DFT results

formula; symmetry; system; theory; longest distance from N to its first shell of neighbours [Å]; strain normal to the (010) plane [%]
BN; Fmm2; -1% biaxial strain in the (010) plane; rev-vdW-DF2; 1.436; -0.081